When the (110) surface of NbRhAl2 [P4/mmm] (10.4 Å film) is calculated with r2SCAN+D3(BJ)-ATM, the density of states within about 0.2 eV of the Fermi energy is 0.526 states/eV per atom.

When the (11-20) surface of Au [Fm-3m] (10.3 Å film) is calculated with DFT (r2SCAN), the density of states within about 0.2 eV of the Fermi energy is 0.293 states/eV per atom.

When the (11-20) surface of HfTiN2 [R-3m] (9.3 Å film) is calculated with DFT (PBEsol), the density of states within about 0.2 eV of the Fermi energy is 0.410 states/eV per atom.

When Sn6V6Hf (10-11) [P6/mmm] (8.3 Å film) is calculated with hybrid DFT (HSE06), the density of states within about 0.2 eV of the Fermi energy is 0.367 states/eV per atom.